First-principles data

Formula, Space group, System, Theory, Result
barium yttrium oxide BaY2O4, Pnma, -, HSE06, largest eigenvalue of the κl tensor at 300 K (HSE06 + BTE) 8.13 W m-1 K-1
GaGeO3, P-31m, temperature: 300, HSE06, "largest eigenvalue of the κl tensor at 300 K (HSE06 + BTE) 44.23 W m-1 K-1; mean phonon thermal conductivity κph at 300 K for isotopically pure material (Boltzmann transport, HSE06) 38.28 W m-1 K-1; 4-phonon scattering normalised by total scattering for heat-transporting modes at 300 K (phonon Boltzmann equation, HSE06 hybrid DFT) 3.0 %; phonon mean free path at which the normalized cumulative κL reaches 0.5 (BTE with HSE06, T = 300 K) 282.5 nm; lattice thermal conductivity along the a axis at 300 K from the Boltzmann transport equation with HSE06 44.23 W m-1 K-1; phononic thermal conductivity κph parallel to the crystallographic b axis at 300 K from the BTE at the HSE06 level 44.23 W m-1 K-1"